DFT results

Al4 Ir1 Rh1 (space group C2/m, No. 12), (010) slab, slab thickness = 5.4 Å | PBEsol+DMFT | largest long-lived d-shell local moment in the paramagnetic state 0.042 μB | largest instantaneous d-shell moment m_inst 1.125 μB | quasiparticle mass enhancement 1/Z 1.022
TiCo (space group Pm-3m), Fe substituting for Co, 1 in 16 | PBEsol+DMFT | largest long-lived d-shell local moment in the paramagnetic state 0.498 μB | largest instantaneous d-shell moment m_inst 1.704 μB
Co1 La1 Sr1 (space group Cmcm, No. 63), (100) slab, slab thickness = 3.9 Å | PBEsol+DMFT | largest long-lived d-shell local moment in the paramagnetic state 0.210 μB | largest instantaneous d-shell moment m_inst 1.393 μB
Co2Ge (dicobalt germanide), thin film exposing the (100) face, thickness of about 7 Å, with substitution of the outermost Co by Ir | PBEsol+DMFT | largest long-lived d-shell local moment in the paramagnetic state 0.968 μB | largest instantaneous d-shell moment m_inst 1.635 μB | quasiparticle mass enhancement 1/Z 1.990
WO3 (tungstia) (space group Pbcn, No. 60), ruthenium replacing tungsten (Ru_W), site fraction 1/8 | PBEsol+DMFT | largest long-lived d-shell local moment in the paramagnetic state 1.309 μB | largest instantaneous d-shell moment m_inst 1.975 μB
Y2Cu2Te (space group P-6m2), Co substituting for Cu (site 2 of 2), 1 in 12 | PBEsol+DMFT | largest long-lived d-shell local moment in the paramagnetic state 0.204 μB | largest instantaneous d-shell moment m_inst 1.451 μB
Hf2 S8 Sn1 V1 (space group P2/m, No. 10), neutral hafnium vacancy defect (Va_Hf), 36-site supercell | PBEsol+DMFT | largest long-lived d-shell local moment in the paramagnetic state 0.053 μB | largest instantaneous d-shell moment m_inst 1.719 μB
L12 Fe3Ga, silicon replacing gallium (Si_Ga), site fraction 1/8 | PBEsol+DMFT | largest long-lived d-shell local moment in the paramagnetic state 1.748 μB | largest instantaneous d-shell moment m_inst 2.309 μB
CoNi7Si2Ge2 (space group Pm) | PBEsol+DMFT | largest long-lived d-shell local moment in the paramagnetic state 0.159 μB | largest instantaneous d-shell moment m_inst 1.392 μB
C3 N5 Nb5 V3 (space group P3m1, No. 156) | PBEsol+DMFT | largest long-lived d-shell local moment in the paramagnetic state 0.236 μB | largest instantaneous d-shell moment m_inst 1.739 μB
LaRhNiSi2 (space group I-4m2), (100) surface, 8.1 Å film | PBEsol+DMFT | largest long-lived d-shell local moment in the paramagnetic state 0.070 μB | largest instantaneous d-shell moment m_inst 1.161 μB | quasiparticle mass enhancement 1/Z 1.098
Ca1 Co2 Sn2 (space group I4/mmm, No. 139) | PBEsol+DMFT | largest long-lived d-shell local moment in the paramagnetic state 0.246 μB | largest instantaneous d-shell moment m_inst 1.421 μB | quasiparticle mass enhancement 1/Z 1.464
Mn4 Pb3 Sc4 Si1 (space group I4mm, No. 107) | PBEsol+DMFT | largest long-lived d-shell local moment in the paramagnetic state 3.551 μB | largest instantaneous d-shell moment m_inst 3.696 μB
Ga1 Mg14 Mn1 (space group P-6m2, No. 187) | PBEsol+DMFT | largest long-lived d-shell local moment in the paramagnetic state 3.503 μB | largest instantaneous d-shell moment m_inst 3.599 μB
chalcopyrite copper aluminium ditelluride, ruthenium replacing copper (Ru_Cu), site fraction 1/8 | PBEsol+DMFT | largest long-lived d-shell local moment in the paramagnetic state 2.352 μB | largest instantaneous d-shell moment m_inst 2.513 μB
Ni2 Pt1 Rh1 (space group I-4m2, No. 119) | PBEsol+DMFT | largest long-lived d-shell local moment in the paramagnetic state 0.264 μB | largest instantaneous d-shell moment m_inst 1.269 μB | quasiparticle mass enhancement 1/Z 1.621
SrCuO2 (space group Cmcm), Rb substituting for Sr, 12.5% Rb | PBEsol+DMFT | largest long-lived d-shell local moment in the paramagnetic state 0.591 μB | largest instantaneous d-shell moment m_inst 0.902 μB
Co1 Ir4, thin film exposing the (0001) face, film thickness ~11 Å, {111}-oriented with respect to the parent cubic axes, Pt in place of the outermost Ir | PBEsol+DMFT | largest long-lived d-shell local moment in the paramagnetic state 0.741 μB | largest instantaneous d-shell moment m_inst 1.606 μB | quasiparticle mass enhancement 1/Z 1.580
Fe3Al (space group P4/mmm), Ni substituting for Fe (next to 2 Al and 12 Fe), 1 in 24 | PBEsol+DMFT | largest long-lived d-shell local moment in the paramagnetic state 2.186 μB | largest instantaneous d-shell moment m_inst 2.540 μB
Co1 Mg4 (space group C2/c, No. 15), (001) slab, slab thickness = 3.9 Å | PBEsol+DMFT | largest long-lived d-shell local moment in the paramagnetic state 0.570 μB | largest instantaneous d-shell moment m_inst 1.335 μB | quasiparticle mass enhancement 1/Z 1.743
Br4 I2 Pd1 Rb2 (space group I4/mmm, No. 139), neutral bromine vacancy defect (Vac_Br), 36-site supercell | PBEsol+DMFT | largest long-lived d-shell local moment in the paramagnetic state 0.501 μB | largest instantaneous d-shell moment m_inst 1.004 μB
Ti2AgAl3 (space group R-3m), Sn substituting for Al, 1 in 12 | PBEsol+DMFT | largest long-lived d-shell local moment in the paramagnetic state 0.418 μB | largest instantaneous d-shell moment m_inst 1.710 μB
Ag1 Co2 F8 Ga1 (space group Cmmm, No. 65), cadmium replacing silver (Cd_Ag), site fraction 1/4 | PBEsol+DMFT (remark: not the ground state) | largest long-lived d-shell local moment in the paramagnetic state 2.957 μB | largest instantaneous d-shell moment m_inst 2.965 μB
Mn1 Pt3 Sb8 (space group R-3, No. 148), (0001) slab, slab thickness = 7.4 Å | PBEsol+DMFT (remark: not the ground state) | largest long-lived d-shell local moment in the paramagnetic state 2.477 μB | largest instantaneous d-shell moment m_inst 2.892 μB